Relaxed structures from a DFT study of these cases:
- TiBr4 adsorbed on a full inhibitor layer of aniline (bound by aniline → C6H6N* + ½ H2; 4.5 per nm²) on bare TiN(100)
- the reaction [C6H6N]* + TiBr4 → Br* + [C6H6N]TiBr3 at a full inhibitor layer of aniline (bound by aniline → C6H6N* + ½ H2; 4.5 per nm²) on bare TiN(100)
- TiBr4 adsorbed on a full inhibitor layer of aniline (bound by aniline → C6H6N* + ½ H2; 4.5 per nm²), less one molecule per cell, on bare TiN(100)
- the reaction TiBr4 → TiBr3* + Br* at a full inhibitor layer of aniline (bound by aniline → C6H6N* + ½ H2; 4.5 per nm²), less one molecule per cell, on bare TiN(100)
- the reaction [C6H5N]H* + TiBr4 → [C6H5N]TiBr3* + HBr at a full inhibitor layer of aniline (bound by aniline → C6H6N* + ½ H2; 4.5 per nm²), less one molecule per cell, on bare TiN(100)

They can include metastable forms and reference structures, such as a clean host or a free molecule. Learned potentials proposed many of the starting structures, and made any amorphous part.

A slab (Br4C42H42N87Ti81), relaxed in r2SCAN+rVV10 with the first 80 atoms held:
256
Lattice="13.3585 0 0 0 13.3585 0 0 0 30" pbc="T T F"
N 0 0 6
N 6.679 0 6
Ti 4.676 0.668 6
Ti 11.355 0.668 6
N 2.672 1.336 6
N 9.351 1.336 6
Ti 0.668 2.004 6
Ti 7.347 2.004 6
N 5.343 2.672 6
N 12.023 2.672 6
Ti 3.34 3.34 6
Ti 10.019 3.34 6
N 1.336 4.008 6
N 8.015 4.008 6
Ti 6.011 4.676 6
Ti 12.691 4.676 6
N 4.008 5.343 6
N 10.687 5.343 6
Ti 2.004 6.011 6
Ti 8.683 6.011 6
N 0 6.679 6
N 6.679 6.679 6
Ti 4.676 7.347 6
Ti 11.355 7.347 6
N 2.672 8.015 6
N 9.351 8.015 6
Ti 0.668 8.683 6
Ti 7.347 8.683 6
N 5.343 9.351 6
N 12.023 9.351 6
Ti 3.34 10.019 6
Ti 10.019 10.019 6
N 1.336 10.687 6
N 8.015 10.687 6
Ti 6.011 11.355 6
Ti 12.691 11.355 6
N 4.008 12.023 6
N 10.687 12.023 6
Ti 2.004 12.691 6
Ti 8.683 12.691 6
Ti 0 0 8.112
Ti 6.679 0 8.112
N 4.676 0.668 8.112
N 11.355 0.668 8.112
Ti 2.672 1.336 8.112
Ti 9.351 1.336 8.112
N 0.668 2.004 8.112
N 7.347 2.004 8.112
Ti 5.343 2.672 8.112
Ti 12.023 2.672 8.112
N 3.34 3.34 8.112
N 10.019 3.34 8.112
Ti 1.336 4.008 8.112
Ti 8.015 4.008 8.112
N 6.011 4.676 8.112
N 12.691 4.676 8.112
Ti 4.008 5.343 8.112
Ti 10.687 5.343 8.112
N 2.004 6.011 8.112
N 8.683 6.011 8.112
Ti 0 6.679 8.112
Ti 6.679 6.679 8.112
N 4.676 7.347 8.112
N 11.355 7.347 8.112
Ti 2.672 8.015 8.112
Ti 9.351 8.015 8.112
N 0.668 8.683 8.112
N 7.347 8.683 8.112
Ti 5.343 9.351 8.112
Ti 12.023 9.351 8.112
N 3.34 10.019 8.112
N 10.019 10.019 8.112
Ti 1.336 10.687 8.112
Ti 8.015 10.687 8.112
N 6.011 11.355 8.112
N 12.691 11.355 8.112
Ti 4.008 12.023 8.112
Ti 10.687 12.023 8.112
N 2.004 12.691 8.112
N 8.683 12.691 8.112
N 13.354 0.006 10.243
Ti 4.685 0.656 10.23
Ti 11.34 0.667 10.236
N 9.35 1.331 10.243
Ti 0.687 2.026 10.214
Ti 7.36 1.989 10.236
N 5.343 2.678 10.243
N 12.018 2.679 10.241
Ti 3.316 3.345 10.228
Ti 9.988 3.355 10.227
Ti 6.055 4.693 10.23
Ti 12.724 4.69 10.222
N 4.01 5.345 10.249
N 10.688 5.344 10.248
Ti 1.969 6.011 10.228
Ti 8.649 6.007 10.225
Ti 4.702 7.337 10.229
Ti 11.385 7.331 10.224
N 2.681 8.009 10.25
N 9.359 8.011 10.242
Ti 0.676 8.675 10.224
Ti 7.348 8.678 10.235
N 5.338 9.359 10.243
N 12.015 9.353 10.238
Ti 3.308 10.031 10.236
Ti 9.981 10.039 10.222
Ti 12.728 11.34 10.217
Ti 6.053 11.366 10.236
N 10.686 12.024 10.246
Ti 1.994 12.685 10.227
Ti 8.644 12.686 10.223
N 6.672 0.004 10.26
N 2.677 1.332 10.252
N 1.339 4.013 10.254
N 8.016 4.001 10.259
N 0.002 6.683 10.256
N 6.681 6.685 10.262
N 1.337 10.683 10.253
N 8.014 10.682 10.254
N 4.013 12.02 10.252
Ti 5.35 2.659 12.22
Ti 12.041 2.659 12.223
Ti 4.014 5.353 12.239
Ti 9.349 8.024 12.221
Ti 5.36 9.342 12.226
Ti 12.036 9.357 12.222
Ti 10.689 12.031 12.23
Ti 13.352 13.349 12.235
N 4.641 0.672 12.327
Ti 9.345 1.332 12.275
Ti 2.644 1.352 12.293
N 0.654 1.997 12.286
N 7.339 1.986 12.311
N 3.363 3.346 12.34
N 10.04 3.345 12.312
N 6.017 4.677 12.342
N 12.674 4.676 12.32
Ti 10.695 5.338 12.257
N 8.705 6.015 12.332
N 4.662 7.352 12.344
N 11.344 7.366 12.324
Ti 2.661 8.022 12.256
N 0.668 8.671 12.299
N 7.358 8.681 12.338
N 10.035 10.02 12.338
N 6.01 11.354 12.337
N 12.674 11.366 12.348
Ti 3.986 12.029 12.254
N 1.998 12.692 12.337
N 8.69 12.698 12.324
N 11.361 0.669 12.383
N 2.017 6.02 12.352
N 3.35 10.025 12.351
Ti 1.373 4.032 12.485
Ti 8.037 3.999 12.503
Ti 6.669 6.668 12.529
Ti 13.326 6.688 12.525
Ti 1.339 10.682 12.501
Ti 6.65 13.343 12.525
Ti 8.055 10.683 12.562
H 10.06 2.036 14.164
H 10.594 6.309 14.314
H 3.195 8.829 14.382
N 6.457 0.112 14.495
N 1.265 3.842 14.457
N 8.025 3.781 14.474
H 4.888 4.789 14.456
N 13.262 6.648 14.496
N 6.69 6.788 14.516
N 1.127 10.524 14.462
N 8.091 10.77 14.509
H 3.14 1.963 14.601
H 10.045 8.922 14.656
H 5.348 11.04 14.69
H 6.933 0.953 14.817
H 0.579 4.497 14.823
H 7.334 7.507 14.84
H 0.418 11.16 14.814
H 7.556 11.604 14.763
C 2.149 1.642 14.931
H 7.403 4.439 14.937
H 0.795 6.905 14.919
C 9.367 1.81 14.973
C 1.123 2.611 15.04
C 11.058 5.862 15.193
C 2.533 8.701 15.239
C 8.416 2.795 15.335
C 1.969 0.355 15.43
C 5.109 5.176 15.447
C 12.427 6.094 15.438
C 1.469 9.611 15.419
H 2.768 12.988 15.351
C 5.048 11.731 15.472
C 5.57 13.041 15.465
H 10.372 13.347 15.478
C 6.068 6.203 15.592
C 9.598 9.193 15.61
C 8.58 10.166 15.646
C 13.286 2.239 15.688
C 9.65 0.73 15.805
H 12.498 2.979 15.81
H 9.173 5.254 15.974
C 0.779 0.003 16.056
H 3.746 7.159 16.092
C 13.129 0.958 16.192
C 10.23 5.338 16.178
C 2.905 7.819 16.249
H 3.728 3.839 16.387
C 5.203 0.529 16.531
H 5.549 1.556 16.522
C 4.478 4.608 16.546
H 0.675 12.384 16.507
C 7.878 2.702 16.638
C 0.778 9.555 16.649
H 3.963 10.242 16.561
C 4.299 11.27 16.551
H 12.213 0.709 16.717
C 12.92 5.724 16.709
H 10.917 7.932 16.73
C 10.109 8.65 16.784
H 13.287 10.214 16.804
H 0.613 5.879 16.92
C 6.378 6.608 16.91
C 8.079 10.537 16.913
C 9.047 0.618 17.048
H 7.186 3.472 16.971
H 7.289 11.278 16.963
H 7.116 7.392 17.056
C 10.735 4.976 17.418
C 8.192 1.64 17.467
C 2.235 7.81 17.465
C 4.442 0.065 17.59
C 4.001 12.102 17.621
C 12.092 5.175 17.671
C 1.162 8.683 17.651
H 9.26 13.134 17.692
C 4.791 5.03 17.833
C 5.749 6.031 18
C 9.602 9.028 18.022
C 8.578 9.972 18.073
H 10.083 4.56 18.175
H 2.542 7.13 18.25
H 4.184 0.743 18.395
H 7.744 1.592 18.453
H 3.423 11.732 18.458
H 12.512 4.896 18.631
H 0.613 8.678 18.586
H 4.298 4.589 18.691
Br 1.798 2.772 18.791
H 10.003 8.595 18.93
H 6.007 6.372 18.996
H 8.167 10.276 19.029
Br 11.494 1.942 19.531
Br 0.736 12.512 19.688
Ti 0.355 1.434 20.073
Br 0.718 1.894 22.33

A slab (Br4C42H42N87Ti81), relaxed in r2SCAN+rVV10 with the first 80 atoms held:
256
Lattice="13.3585 0 0 0 13.3585 0 0 0 30" pbc="T T F"
N 0 0 6
N 6.679 0 6
Ti 4.676 0.668 6
Ti 11.355 0.668 6
N 2.672 1.336 6
N 9.351 1.336 6
Ti 0.668 2.004 6
Ti 7.347 2.004 6
N 5.343 2.672 6
N 12.023 2.672 6
Ti 3.34 3.34 6
Ti 10.019 3.34 6
N 1.336 4.008 6
N 8.015 4.008 6
Ti 6.011 4.676 6
Ti 12.691 4.676 6
N 4.008 5.343 6
N 10.687 5.343 6
Ti 2.004 6.011 6
Ti 8.683 6.011 6
N 0 6.679 6
N 6.679 6.679 6
Ti 4.676 7.347 6
Ti 11.355 7.347 6
N 2.672 8.015 6
N 9.351 8.015 6
Ti 0.668 8.683 6
Ti 7.347 8.683 6
N 5.343 9.351 6
N 12.023 9.351 6
Ti 3.34 10.019 6
Ti 10.019 10.019 6
N 1.336 10.687 6
N 8.015 10.687 6
Ti 6.011 11.355 6
Ti 12.691 11.355 6
N 4.008 12.023 6
N 10.687 12.023 6
Ti 2.004 12.691 6
Ti 8.683 12.691 6
Ti 0 0 8.112
Ti 6.679 0 8.112
N 4.676 0.668 8.112
N 11.355 0.668 8.112
Ti 2.672 1.336 8.112
Ti 9.351 1.336 8.112
N 0.668 2.004 8.112
N 7.347 2.004 8.112
Ti 5.343 2.672 8.112
Ti 12.023 2.672 8.112
N 3.34 3.34 8.112
N 10.019 3.34 8.112
Ti 1.336 4.008 8.112
Ti 8.015 4.008 8.112
N 6.011 4.676 8.112
N 12.691 4.676 8.112
Ti 4.008 5.343 8.112
Ti 10.687 5.343 8.112
N 2.004 6.011 8.112
N 8.683 6.011 8.112
Ti 0 6.679 8.112
Ti 6.679 6.679 8.112
N 4.676 7.347 8.112
N 11.355 7.347 8.112
Ti 2.672 8.015 8.112
Ti 9.351 8.015 8.112
N 0.668 8.683 8.112
N 7.347 8.683 8.112
Ti 5.343 9.351 8.112
Ti 12.023 9.351 8.112
N 3.34 10.019 8.112
N 10.019 10.019 8.112
Ti 1.336 10.687 8.112
Ti 8.015 10.687 8.112
N 6.011 11.355 8.112
N 12.691 11.355 8.112
Ti 4.008 12.023 8.112
Ti 10.687 12.023 8.112
N 2.004 12.691 8.112
N 8.683 12.691 8.112
N 13.355 0.002 10.241
Ti 11.344 0.637 10.228
Ti 4.684 0.66 10.222
N 2.675 1.331 10.246
N 9.354 1.331 10.242
Ti 0.688 2.031 10.21
Ti 7.356 1.997 10.23
N 5.341 2.679 10.237
N 12.015 2.674 10.244
Ti 3.316 3.346 10.225
Ti 9.987 3.357 10.224
Ti 6.061 4.692 10.23
Ti 12.724 4.692 10.214
N 4.009 5.345 10.244
N 10.687 5.346 10.248
Ti 1.963 6.01 10.219
Ti 8.646 5.998 10.226
Ti 4.701 7.335 10.221
Ti 11.389 7.344 10.234
N 2.673 8.01 10.24
N 9.361 8.013 10.246
Ti 0.656 8.69 10.243
Ti 7.35 8.676 10.235
N 5.34 9.359 10.239
Ti 3.309 10.03 10.218
Ti 10.019 10.052 10.244
N 8.019 10.678 10.249
Ti 12.709 11.324 10.231
Ti 6.043 11.373 10.232
N 4.01 12.022 10.242
Ti 1.988 12.68 10.222
Ti 8.66 12.678 10.23
N 6.677 0.007 10.255
N 1.338 4.012 10.252
N 8.018 3.999 10.258
N 0.001 6.687 10.26
N 6.681 6.686 10.26
N 12.015 9.349 10.26
N 1.334 10.683 10.252
N 10.69 12.021 10.265
Ti 9.358 1.33 12.237
Ti 5.35 2.665 12.215
Ti 12.032 2.662 12.221
Ti 10.688 5.331 12.246
Ti 4.002 5.354 12.236
Ti 2.661 8.029 12.232
Ti 9.353 8.02 12.221
Ti 5.351 9.344 12.221
Ti 3.998 12.032 12.237
Ti 13.348 13.355 12.23
N 4.648 0.673 12.329
N 11.363 0.689 12.343
Ti 2.653 1.343 12.282
N 0.656 1.986 12.29
N 7.35 1.996 12.319
N 3.363 3.345 12.331
N 6.01 4.676 12.324
N 12.669 4.667 12.311
N 2.024 6.018 12.332
N 8.698 6.015 12.342
N 11.346 7.335 12.329
N 4.65 7.354 12.325
N 0.682 8.685 12.332
Ti 12.021 9.356 12.349
N 3.355 10.022 12.327
N 10.019 10.006 12.341
N 5.995 11.363 12.332
N 12.702 11.363 12.319
N 1.999 12.704 12.328
N 8.691 12.704 12.306
N 10.031 3.333 12.35
N 7.35 8.681 12.354
Ti 8.029 10.678 12.417
Ti 10.695 12.029 12.373
Ti 6.648 0.004 12.499
Ti 1.364 3.999 12.483
Ti 6.655 6.675 12.498
Ti 13.348 6.66 12.523
Ti 1.362 10.698 12.539
Ti 8.039 3.986 12.553
H 3.092 8.656 14.346
H 3.249 1.977 14.447
N 1.246 3.742 14.423
H 4.846 4.697 14.363
N 8.017 10.921 14.445
N 6.594 0.198 14.486
N 7.936 3.95 14.509
H 10.799 6.213 14.488
N 0.095 6.53 14.479
N 6.526 6.795 14.508
N 1.403 10.759 14.491
H 7.77 11.908 14.561
H 9.709 1.925 14.703
H 5.345 11.187 14.658
H 7.085 1.046 14.764
H 0.57 4.386 14.824
H 7.383 4.766 14.767
H 1.019 6.788 14.824
H 7.081 7.566 14.865
H 8.963 8.457 14.895
H 0.868 11.541 14.865
C 2.358 1.666 15.001
Br 11.913 9.139 15.049
Br 10.954 12.313 15.009
C 1.296 2.586 15.15
C 4.908 5.167 15.342
C 2.592 8.795 15.303
C 11.306 5.832 15.374
C 12.692 6.039 15.509
C 5.791 6.25 15.534
C 1.775 9.922 15.508
C 9.191 2.183 15.626
C 8.254 3.229 15.636
C 8.333 10.403 15.613
C 5.285 11.791 15.557
C 5.898 13.06 15.572
H 3.266 13.212 15.701
C 2.422 0.522 15.795
C 8.778 9.06 15.777
C 0.274 2.272 16.068
H 3.516 7.072 16.141
H 12.794 2.954 16.176
H 3.546 3.764 16.208
H 9.491 5.207 16.301
C 2.913 7.942 16.346
C 4.213 4.596 16.401
C 10.557 5.325 16.425
C 1.436 0.264 16.734
C 13.28 5.712 16.748
H 4.257 10.281 16.673
C 4.694 11.272 16.702
H 8.201 12.275 16.716
C 5.838 0.439 16.77
H 10.307 0.766 16.769
H 6.293 1.423 16.8
C 9.557 1.543 16.802
C 1.33 10.154 16.823
C 8.358 11.207 16.806
C 0.355 1.138 16.853
C 7.682 3.571 16.882
H 6.953 4.37 16.92
H 0.986 5.882 16.876
C 5.923 6.732 16.856
Ti 10.623 10.252 16.935
H 6.57 7.583 17.039
C 8.978 8.502 17.036
H 0.651 10.979 17.001
H 9.331 7.482 17.119
H 1.525 12.766 17.387
H 12.926 0.928 17.567
C 11.157 4.984 17.631
C 2.487 8.208 17.641
C 4.379 5.073 17.696
C 12.526 5.187 17.782
C 5.244 6.146 17.909
C 1.701 9.332 17.869
C 4.66 12.008 17.881
C 5.228 13.28 17.899
C 8.995 1.902 18.021
C 8.051 2.925 18.048
C 8.474 10.631 18.068
C 8.808 9.281 18.201
H 10.562 4.577 18.439
Br 11.827 8.657 18.387
Br 11.375 12.062 18.417
H 3.845 4.617 18.52
H 2.753 7.541 18.451
H 13.011 4.94 18.719
H 5.197 0.519 18.803
H 4.187 11.597 18.765
H 9.304 1.396 18.928
H 5.381 6.542 18.909
H 1.335 9.552 18.865
H 8.417 11.264 18.943
H 7.594 3.226 18.985
H 8.984 8.847 19.172

A slab (Br4C42H42N87Ti81, net moment 0.9 μB), relaxed in r2SCAN+rVV10 with the first 80 atoms held:
256
Lattice="13.3585 0 0 0 13.3585 0 0 0 30" pbc="T T F"
N 0 0 6
N 6.679 0 6
Ti 4.676 0.668 6
Ti 11.355 0.668 6
N 2.672 1.336 6
N 9.351 1.336 6
Ti 0.668 2.004 6
Ti 7.347 2.004 6
N 5.343 2.672 6
N 12.023 2.672 6
Ti 3.34 3.34 6
Ti 10.019 3.34 6
N 1.336 4.008 6
N 8.015 4.008 6
Ti 6.011 4.676 6
Ti 12.691 4.676 6
N 4.008 5.343 6
N 10.687 5.343 6
Ti 2.004 6.011 6
Ti 8.683 6.011 6
N 0 6.679 6
N 6.679 6.679 6
Ti 4.676 7.347 6
Ti 11.355 7.347 6
N 2.672 8.015 6
N 9.351 8.015 6
Ti 0.668 8.683 6
Ti 7.347 8.683 6
N 5.343 9.351 6
N 12.023 9.351 6
Ti 3.34 10.019 6
Ti 10.019 10.019 6
N 1.336 10.687 6
N 8.015 10.687 6
Ti 6.011 11.355 6
Ti 12.691 11.355 6
N 4.008 12.023 6
N 10.687 12.023 6
Ti 2.004 12.691 6
Ti 8.683 12.691 6
Ti 0 0 8.112
Ti 6.679 0 8.112
N 4.676 0.668 8.112
N 11.355 0.668 8.112
Ti 2.672 1.336 8.112
Ti 9.351 1.336 8.112
N 0.668 2.004 8.112
N 7.347 2.004 8.112
Ti 5.343 2.672 8.112
Ti 12.023 2.672 8.112
N 3.34 3.34 8.112
N 10.019 3.34 8.112
Ti 1.336 4.008 8.112
Ti 8.015 4.008 8.112
N 6.011 4.676 8.112
N 12.691 4.676 8.112
Ti 4.008 5.343 8.112
Ti 10.687 5.343 8.112
N 2.004 6.011 8.112
N 8.683 6.011 8.112
Ti 0 6.679 8.112
Ti 6.679 6.679 8.112
N 4.676 7.347 8.112
N 11.355 7.347 8.112
Ti 2.672 8.015 8.112
Ti 9.351 8.015 8.112
N 0.668 8.683 8.112
N 7.347 8.683 8.112
Ti 5.343 9.351 8.112
Ti 12.023 9.351 8.112
N 3.34 10.019 8.112
N 10.019 10.019 8.112
Ti 1.336 10.687 8.112
Ti 8.015 10.687 8.112
N 6.011 11.355 8.112
N 12.691 11.355 8.112
Ti 4.008 12.023 8.112
Ti 10.687 12.023 8.112
N 2.004 12.691 8.112
N 8.683 12.691 8.112
N 13.355 0.002 10.241
Ti 11.343 0.635 10.225
Ti 4.683 0.66 10.223
N 2.674 1.331 10.246
N 9.353 1.33 10.242
Ti 0.688 2.031 10.21
Ti 7.355 1.997 10.23
N 5.341 2.68 10.237
N 12.015 2.674 10.242
Ti 3.316 3.346 10.225
Ti 9.987 3.358 10.224
Ti 6.062 4.692 10.229
Ti 12.723 4.693 10.214
N 4.009 5.344 10.245
N 10.688 5.347 10.25
Ti 1.964 6.009 10.219
Ti 8.647 5.997 10.227
Ti 4.701 7.335 10.222
Ti 11.389 7.345 10.235
N 2.673 8.01 10.242
N 9.361 8.013 10.247
Ti 0.656 8.69 10.243
Ti 7.351 8.677 10.236
N 5.34 9.359 10.239
Ti 3.309 10.03 10.219
Ti 10.021 10.052 10.243
Ti 12.709 11.323 10.231
Ti 6.043 11.373 10.23
N 4.01 12.022 10.242
Ti 1.988 12.68 10.222
Ti 8.659 12.676 10.229
N 6.677 0.007 10.254
N 1.338 4.012 10.252
N 8.018 3.999 10.258
N 0.001 6.687 10.259
N 6.681 6.686 10.261
N 12.015 9.349 10.263
N 1.334 10.683 10.251
N 8.019 10.678 10.252
N 10.69 12.02 10.265
Ti 9.359 1.331 12.237
Ti 5.349 2.664 12.214
Ti 12.032 2.662 12.219
Ti 4.003 5.354 12.237
Ti 2.661 8.029 12.238
Ti 9.352 8.021 12.222
Ti 5.352 9.344 12.22
Ti 3.997 12.033 12.237
Ti 13.348 13.355 12.23
N 4.647 0.673 12.327
N 11.363 0.691 12.334
Ti 2.651 1.343 12.287
N 0.654 1.986 12.288
N 7.35 1.995 12.319
N 3.362 3.345 12.331
N 10.031 3.332 12.349
N 6.011 4.676 12.322
N 12.67 4.666 12.308
Ti 10.689 5.331 12.253
N 2.025 6.017 12.332
N 8.699 6.015 12.344
N 11.348 7.335 12.321
N 4.65 7.354 12.325
N 0.682 8.684 12.332
N 3.355 10.023 12.324
N 10.018 10.008 12.339
N 5.996 11.363 12.326
N 12.702 11.362 12.317
N 1.998 12.704 12.328
N 8.689 12.704 12.304
N 7.349 8.682 12.356
Ti 12.022 9.355 12.366
Ti 8.03 10.679 12.44
Ti 10.695 12.03 12.384
Ti 6.649 0.005 12.503
Ti 1.364 4 12.489
Ti 6.656 6.672 12.502
Ti 13.352 6.659 12.524
Ti 1.361 10.7 12.542
Ti 8.039 3.983 12.558
H 3.127 8.678 14.321
H 3.259 1.983 14.437
N 1.237 3.727 14.425
H 4.865 4.666 14.357
H 10.793 6.251 14.431
N 8.015 10.918 14.447
N 6.582 0.191 14.483
N 7.937 3.938 14.508
N 0.091 6.509 14.473
N 6.524 6.78 14.507
N 1.399 10.746 14.49
H 5.357 11.167 14.643
H 7.781 11.907 14.57
H 9.701 1.901 14.714
H 7.07 1.038 14.769
H 0.551 4.357 14.831
H 7.394 4.761 14.766
H 1.008 6.761 14.837
H 7.073 7.554 14.869
H 8.943 8.447 14.88
H 0.854 11.516 14.874
C 2.364 1.651 14.971
Br 11.908 9.127 15.029
Br 10.943 12.327 14.982
C 1.295 2.561 15.136
C 4.916 5.138 15.334
C 11.277 5.825 15.31
C 2.593 8.772 15.266
C 12.661 6.01 15.479
C 5.788 6.23 15.529
C 1.763 9.886 15.492
C 5.274 11.773 15.538
C 9.165 2.153 15.63
C 8.238 3.208 15.636
C 8.31 10.38 15.62
C 5.875 13.046 15.561
H 3.272 13.181 15.629
C 2.425 0.486 15.734
C 8.746 9.036 15.769
C 0.27 2.219 16.04
H 3.509 7.027 16.071
H 12.786 2.894 16.157
H 3.561 3.726 16.196
H 9.431 5.228 16.188
C 10.497 5.316 16.336
C 2.898 7.887 16.289
C 4.219 4.564 16.39
H 4.244 10.255 16.643
C 1.431 0.195 16.654
C 13.218 5.656 16.724
C 4.672 11.25 16.676
H 8.135 12.231 16.746
C 5.793 0.427 16.756
H 10.239 0.705 16.779
C 0.346 1.063 16.791
H 6.238 1.416 16.79
C 9.501 1.494 16.804
C 1.295 10.078 16.804
C 8.304 11.164 16.822
C 7.661 3.553 16.878
H 6.949 4.367 16.915
H 0.922 5.811 16.879
C 5.907 6.717 16.851
Ti 10.566 10.234 16.931
H 6.546 7.573 17.035
C 8.954 8.465 17.022
H 0.604 10.89 16.997
H 9.319 7.45 17.095
H 1.515 12.676 17.279
H 12.912 0.824 17.49
C 11.066 4.946 17.549
C 2.444 8.113 17.582
C 4.371 5.047 17.684
C 12.433 5.127 17.733
C 1.652 9.228 17.832
C 5.225 6.129 17.9
C 4.614 11.988 17.853
C 5.171 13.265 17.877
C 8.925 1.848 18.018
C 8.002 2.889 18.043
C 8.415 10.571 18.078
C 8.758 9.224 18.195
H 10.446 4.539 18.338
H 2.697 7.422 18.377
Br 11.795 8.624 18.404
Br 11.338 12.052 18.431
H 3.836 4.59 18.506
H 12.893 4.863 18.678
H 4.134 11.575 18.731
H 5.123 0.504 18.78
H 1.267 9.416 18.826
H 9.211 1.325 18.922
H 5.35 6.53 18.899
H 7.537 3.191 18.976
H 8.343 11.192 18.96
H 8.94 8.779 19.161
